Calculated properties

Q: What does TASK on r2SCAN geometries give for beta-Ga2O3 (C2/m) containing 3.2×10²¹ molybdenum atoms per cubic centimeter in place of 8.33% of its gallium atoms (ordered array of neutral impurities, 6 nearest-neighbor O, pure host's r2SCAN lattice, spin-orbit coupling neglected) (remark: not checked against measurements)?
A: The dopant scattering potential for electrons (rms matrix element times cell volume, between states 0.87 Å⁻¹ apart and 1.74 eV from the band edge) is 27 eV Å³.

Task: estimate the TASK on r2SCAN geometries result for SiGe:Bi (F-43m, N_Bi = 3.7×10²⁰ cm⁻³, 1.56% of Ge sites) (chemically ordered alloy, periodic neutral impurities, r2SCAN lattice of the undoped host, spin-orbit coupling neglected) (remark: not checked against measurements).
Answer: dopant scattering potential for electrons (rms matrix element times cell volume, between states 0.57 Å⁻¹ apart and 0.04 eV from the band edge) 48 eV Å³

Q: What does r²SCAN give for Si (Fd-3m) with Ge on 0.463% of the Si sites (2.3×10²⁰ cm⁻³) (periodic array of neutral dopants, at the undoped r2SCAN lattice, no spin-orbit coupling) (remark: not checked against measurements; the relaxation didn't fully converge)?
A: The dopant scattering potential for electrons (rms matrix element times cell volume, between states 0.39 Å⁻¹ apart and 0.00 eV from the band edge) is 11 eV Å³.

Task: estimate the HSE06 on r2SCAN geometries result for InAs (F-43m) with Sn on 3.7% of the In sites (6.6×10²⁰ cm⁻³) (periodic array of neutral dopants, at the undoped r2SCAN+rVV10 lattice, no spin-orbit coupling) (remark: not checked against measurements).
Answer: dopant scattering potential for electrons (rms matrix element times cell volume, between states 0.60 Å⁻¹ apart and 1.21 eV from the band edge) 190 eV Å³